Calculated properties

Calculations on substitutional germanium on the aluminum site (14-fold site) in orthorhombic IrCuAl₂ intermetallic (#67) (1-in-24 replacement) with SOGGA11 (remark: doubtful: it includes the strain energy of another functional's geometry) yield a substitution energy E_sub of 1.7 eV. Calculations on substitutional rhodium on the zinc site in spinel zinc gallium oxide (Rh doping level: 25%) with LDA yield a theoretical highest occupied to lowest unoccupied eigenvalue gap of 0.548 eV. With HSE06, we obtain for the trigonal sodium silver cadmium selenide NaAgCdSe₂(112̄0) surface (#156) (6.5-Å-thick slab) a theoretical direct band gap of 2.485 eV. With r²SCAN+D3(BJ)-ATM, we obtain for substitutional tin on the indium site in tetragonal Mg₂Ag₂In intermetallic (#127) (1-in-6 replacement) (remark: doubtful) a density of states within about 0.4 eV of the Fermi energy of 0.255 states/eV per atom. Calculations on a neutral aluminum monovacancy (site 1 of 4) in monoclinic GaAl₄B₃N₈ (#8) (periodic cell with 32 atoms) with r²SCAN+D4 (remark: doubtful: the cell, or its vacuum, may be too small for this result) yield a net μ_spin per cell of 1 Bohr magnetons and a largest on-site spin moment of 0.560 Bohr magnetons. With HSE06, we obtain for substitutional gallium on the indium site (14-fold site) in rhombohedral Ca₄MgIn₃ intermetallic (#166) (1-in-12 replacement) a substitution energy E_sub of 0.3 eV. Calculations on tetragonal PdZnIn₄ intermetallic (#123) with PET-OMat-S (machine-learned potential) (remark: without LO-TO splitting) yield a highest phonon wavenumber at q = 0 (without LO–TO splitting) of 153 cm-1. With mBEEF, we obtain for a neutral indium monovacancy (site 4 of 8) in trigonal In₈Te₃Se₄S (#156) (48-atom supercell, referenced to the pure elements) (remark: doubtful: it includes the strain energy of another functional's geometry) a formation energy of 2.8 eV. With GGA-PBEsol, we obtain for monoclinic Ca₂Mg₃Au₂Ga intermetallic (#8) a density of states within about 0.4 eV of the Fermi energy of 0.483 states/eV per atom. With HISS, we obtain for substitutional sulfur on the oxygen site (next to 2 Fe) in trigonal barium zirconium iron oxide Ba₃ZrFe₂O₉ (#164) (S doping level: 3.7%) (remark: doubtful: the cells may differ in a second way, such as a distortion that only some of them made, so their differences needn't come from the stated change) a theoretical largest gap near E_F of 1.562 eV, a theoretical highest occupied to lowest unoccupied eigenvalue gap of 1.562 eV and a largest on-site spin moment of 3.978 Bohr magnetons. With r²SCAN, we obtain for Co substituting for Pt in Ca3Pt2Ga4 (C2/m) (1 in 6) a density of states within about 0.4 eV of the Fermi energy of 0.506 states/eV per atom. With GGA-PBEsol, we obtain for Zr substituting for Hf in Hf2Mn3Ga (R-3m) (1 in 8) a substitution energy E_sub of 0.1 eV. With r²SCAN, we obtain for V10Mn (C2/m) a cell volume per atom of 13 Å³/atom. Calculations on trigonal lithium barium tantalum oxide LiBa₃Ta₂O₉ (#164) with r²SCAN yield a density of states within about 0.4 eV of the Fermi energy of 0.636 states/eV per atom. With HSE06, we obtain for orthorhombic TaV₂Ni intermetallic (#40) a theoretical VBM–CBM gap of 0.0 eV. Calculations on tetragonal Co₃Pt₄Cu intermetallic (#123) with EAM (force field) yield a lowest optical phonon frequency at Γ (imaginary shown as negative) of 51.10 cm-1. Calculations on Co4PtNi (P6/mmm) with GGA-PBEsol (remark: without LO-TO splitting) yield a highest phonon wavenumber at q = 0 (without LO–TO splitting) of 295 cm-1. Calculations on a neutral osmium monovacancy in B2 osmium monosilicide (32-atom supercell, Si-rich conditions) with LDA (remark: doubtful: it includes the strain energy of another functional's geometry) yield a formation energy of 1.2 eV. With GGA-PBEsol, we obtain for the tetragonal Ca₄Sb₂N(100) surface (#139) (4.7-Å-thick slab) a vacuum work function of 3.8 eV. With r²SCAN, we obtain for monoclinic hafnium molybdenum germanide Hf₁₀MoGe₅ (#12) (closely spaced impurity pair) a density of states within about 0.4 eV of the Fermi energy of 0.584 states/eV per atom. Calculations on the (10-10) surface of Y3PtAl3Ge2 (P-62m) (6.0 Å film) with MACE-MPA-0 (machine-learned potential) yield a surface energy γ of 1.1 J/m^2. Calculations on monoclinic potassium gold iodide K₂AuI₅ (#12) with HSE06 (remark: doubtful) yield an orientationally averaged effective hole mass (harmonic average) of 0.248 mₑ. With r²SCAN, we obtain for the (10-10) surface of MgCd2Zn3S6 (P31m) (5.9 Å film) an ionization energy of 6.4 eV. Calculations on hexagonal barium aluminum gallium oxide BaAl₃GaO₇ (#173) with GGA-PBEsol yield a static k value of 10.